Computed values

carborundum (space group #186), Al on Si's site at the Si core of the Frank partial of vacancy type, 4H polytype, b = 1/4[0001], line direction ⟨11-20⟩, fault plane (0001), lowest-energy core found, one defect every 12.3 Å along the line
functional: dielectric-dependent r²SCAN hybrid on r²SCAN geometries
remark: the same calculation in r2SCAN missed its lab check in Si; the clean core has a lower form, which was corrected for
defect–dislocation interaction energy at EF = Eg/2 above the VBM, attraction counted as positive, charge 0 at the core and -1 in bulk: 0.73 eV

five-coordinate site of GaF₃(011̄2), reaction Ga(acnac)2* + F* + Hacnac(g) → Ga(acnac)3* + HF(g) (acnac = 4-iminopent-2-en-2-olate) at a top Ga atom (originally bonded to 5 F), 2.01 nm² supercell
functional: ωB97M-V//r²SCAN+rVV10
remark: not checked against measurements; a state may be metastable
ΔE_rxn for the ligand-uptake step: 0.42 eV

SiCl₄ coadsorbed with a pre-existing Cp adlayer (1.9 per nm²) on Ni/Si-terminated NiSi(111), supercell area of 1.54 nm²
functional: optB88-vdW//rev-vdW-DF2
remark: the same calculation in rev-vdW-DF2 missed its lab check on clean surfaces; the clean surface's cell may differ in width
ΔΔE_ads vs. clean surface (positive = weaker binding): -0.19 eV

α-Al2O3 (space group R-3c), Cl on O's site next to F on O's site, charge -2
functional: r2SCAN
remark: such values missed their lab check, which had only other elements
initial-state chemical shift of the aluminum 2p binding energy for one atom 1.1 Å from the centre of the defect, referenced to the perfect lattice: -2.99 eV
initial-state chemical shift of the aluminum 2p binding energy for one atom 2.7 Å from the centre of the defect, referenced to the perfect lattice: -1.93 eV
initial-state chemical shift of the aluminum 2p binding energy for one atom 2.8 Å from the centre of the defect, referenced to the perfect lattice: -0.67 eV
initial-state chemical shift of the aluminum 2p binding energy for one atom 2.9 Å from the centre of the defect, referenced to the perfect lattice: -0.84 eV
initial-state chemical shift of the aluminum 2p binding energy for one atom 3.0 Å from the centre of the defect, referenced to the perfect lattice: -0.21 eV
initial-state chemical shift of the aluminum 2p binding energy for one atom 3.1 Å from the centre of the defect, referenced to the perfect lattice: -2.57 eV

extra carbon atom in an interstitial position near the SiO₂/SiC(112̄0) boundary (4H polytype), 1.3 Å into the amorphous SiO2 from interface 2, bonded to 1 C + 1 H + 1 O + 1 Si at charge +2, bonded to 1 O + 2 Si at charge -2
functional: r2SCAN
remark: one site in one model; one charge is only metastable; includes a wider rearrangement of the stack; the same calculation in HSE06 missed its lab check
(-1/-2) charge transition level above the VBM of 4H-SiC: 3.34 eV

unsupported 6-cation-layer ZrO₂ (1̄11) slab cleaved from the monoclinic P21/c phase, with 2 H2O taken up on each face, doped with 2 N for O and 1 O vacancy per 44 Å² cell, dopants in the second cation layer
functional: r²SCAN+rVV10
remark: this method missed its lab check
dopant E_seg vs. mid-film position (favorable if negative): -0.034 eV per N

gaseous SeH(NHtBu), name: (tert-butylamido)hydridoselenium
functional: binary-encounter-Bethe (BEB) theory on Hartree-Fock orbitals with an ωB97M-V threshold
remark: not checked against measurements
total ionization cross section at an incident electron energy of 70 eV: 17.0 Å²
total ionization cross section at an incident electron energy of 100 eV: 16.5 Å²
total ionization cross section at an incident electron energy of 200 eV: 12.9 Å²
total ionization cross section at an incident electron energy of 500 eV: 7.48 Å²
total ionization cross section at an incident electron energy of 1000 eV: 4.51 Å²

IGZO (space group #160), P_In, ordered host, 1×10²⁰ defects per cm³ in charge state +2, at 300 K, within the RTA, excluding free-carrier scattering
functional: PBEsol (partly with r²SCAN force constants) + T-matrix and Boltzmann transport
remark: the same calculation in r2SCAN missed its lab check on dopants that give free carriers; the defect's scattering is probably a little low; the real, disordered material conducts heat much less well
phonon MFP at 50% thermal conductivity accumulation: 220 nm

β-Si3N4 (space group P63/m), Pd on Si's site, charge -3, spin 1/2, about C1 symmetry, nucleus: Si with 4 N at 1.65 to 1.77 Å, 3.22 Å from the atom with the most spin
functional: DD-PBE0 on HSE06 geometries
remark: the isotropic part lacks core polarization
Si-29 contact hyperfine constant: 7.48 MHz
b(²⁹Si) (A∥ = a + 2b): -1.07 MHz

AlP (F-43m) with C on 1.56% of the P sites (3.8×10²⁰ cm⁻³), periodic array of neutral dopants, at the undoped r2SCAN lattice, no spin-orbit coupling
functional: TASK on r²SCAN geometries
remark: not checked against measurements
distance of EF below the VB edge (undoped host, equal number of holes, jellium countercharge): 0.082 eV

hydroxylated MgO(111) at a bridging OH density of 13.1 nm⁻², reaction OH* + MeSO3H → O3SMe* + H2O (surface group's replacement), 0.91 nm² supercell
functional: r²SCAN+rVV10
remark: not checked against measurements; a higher saddle may lie on the way; a lower path may exist; the saddle covers only a later part of the step; the saddle covers only part of the step; the saddle may be that of another motion
backward barrier from an intermediate: 1.07 eV

the gas-phase protolysis In(NH2)2F + NH3 → In(NH2)3 + HF
functional: collision-limit rate theory on CCSD(T)//ωB97X-D3(BJ)
remark: the same calculation in ωB97M-V missed its lab check on rates; no saddle was found, and the real rate may be far lower
upper limit to log₁₀ k at 100 °C (high-pressure limit, k in cm³ molecule⁻¹ s⁻¹): -17.5
upper limit to log₁₀ k at 200 °C (high-pressure limit, k in cm³ molecule⁻¹ s⁻¹): -15.8
upper limit to log₁₀ k at 300 °C (high-pressure limit, k in cm³ molecule⁻¹ s⁻¹): -14.7
upper limit to log₁₀ k at 400 °C (high-pressure limit, k in cm³ molecule⁻¹ s⁻¹): -13.8

monoclinic HfO2 (space group P21/c), Nb on Hf's site next to interstitial O, charge -2, spin 1/2, about C1 symmetry, nucleus: Hf with 8 O at 2.07 to 2.53 Å, 3.37 Å from the atom with the most spin
functional: PBEsol on HSE06 geometries
remark: hardly checked against measurements for such a metal; the isotropic part lacks core polarization
¹⁷⁷Hf isotropic hyperfine parameter a_iso: 27.1 MHz
dipolar ¹⁷⁷Hf hyperfine coupling constant T (A∥ = a_iso + 2T): -0.42 MHz

the reaction H2* → 2 H* on Al/Ir-terminated IrAl(110) precovered with 4.9 I per nm², 1.02 nm² cell
functional: RPBE//rev-vdW-DF2
remark: not checked against measurements; it may split as it lands
reaction energy relative to isolated adsorbed species, without coadsorbate interactions: -0.39 eV

wurtzite aluminium nitride (space group #186), Zr_Al-Ge_Al, charge +1, spin 1/2, about Cs symmetry, nucleus: Ge with 4 N at 1.85 to 1.89 Å, part of the defect, 3.35 Å from the atom with the most spin
functional: PBEsol on HSE06 geometries
remark: this charge is never the stable one
nuclear quadrupole coupling constant CQ of ⁷³Ge: 10.1 MHz
local spin population from Voronoi analysis: 0.029 electrons

β-Ga2O3 (space group C2/m), C on O's site next to Mg on Ga's site, charge 0, spin 1/2, on the O site with 3 Ga at a mean 1.91 Å and the Ga site with 6 O at a mean 2.00 Å, about C1 symmetry, nucleus: Mg with 5 O at 1.98 to 2.10 Å, part of the defect, 2.74 Å from the atom with the most spin
functional: HSE06
remark: the isotropic part lacks core polarization
A_iso(²⁵Mg): -3.51 MHz
axial component b of the ²⁵Mg hyperfine tensor (A∥ = A_iso + 2b): -0.69 MHz